{"compound": "Al0.67Sc0.33N (wurtzite), Y content 8.33% of cation sites", "system": "biaxially strained (-2%) (0001) film, single Al28Sc16Y4N48 SQS, coherent polarization reversal through the layered hexagonal phase", "method": "HSE06 on r2SCAN+rVV10 geometries", "remark": "not checked against measurements", "ferroelectric switching energy barrier [meV per formula unit]": 354.6}
{"compound": "vacancy-compensated In-doped Pca2₁ HfO2, In on 12.5% of cation sites and vacancies on 3.12% of O sites", "system": "zero stress, single Hf28In4O62 SQS, homogeneous polarization switching via Pbcm, O ions crossing the cation planes", "method": "DFT-LDA", "remark": "not checked against measurements", "ferroelectric switching energy barrier [meV per formula unit]": 154.4, "energy of the switched state relative to the initial state, with the dopant sites unchanged [meV per formula unit]": 6.8, "spontaneous polarization P_s (half the switched charge along c) [μC cm⁻²]": 69.0}